| Compound | Space group | Case | Method | Calculated E_gap [eV] | experimental value |
|---|---|---|---|---|---|
| tetragonal MoCo3Al2 | P4/mmm | - | hybrid DFT (HSE06) | 0.00 | - |
| monoclinic InSe | - | under +3.38% shear between [010] and [100] | r²SCAN+D3(BJ) | 1.33 | unstrained InSe (phase not stated): band gap 1.3 eV (298 K, direct, bulk) |
| monoclinic ordered In1.5Al0.5Se3 | Cm | - | DSH | 1.35 | - |
| trigonal K2GaO2F | P-3m1 | - | PBE0 | 5.50 | - |
| rhombohedral HfNiSi4 | R-3m | - | hybrid DFT (HSE06) | 0.00 | - |
| beta-BeO | - | +2% [110] uniaxial strain | hybrid DFT (HSE06) | 9.03 | unstrained BeO (wurtzite, P63mc): band gap 10.59 eV |
| CdAlSbSe | R3m | -2% biaxial strain in the (0001) plane | hybrid DFT (HSE06) | 1.17 | - |
| hexagonal RbBeAs | P-6m2 | - | hybrid DFT (HSE06) | 1.47 | - |
| tetragonal PbVO2H | P4/mmm | lattice fixed to that of BaVO2H | SOGGA | 0.00 | - |
| tetragonal ZrNbSe4 | I-4m2 | -1% [001] uniaxial strain | DFT (LDA) | 0.00 | - |
| rhombohedral ordered In0.4Ga0.4Al0.2P | R3m | - | HLE17 | 1.27 | - |
| CdAlAsSe | R3m | - | M06-2X | 4.24 | - |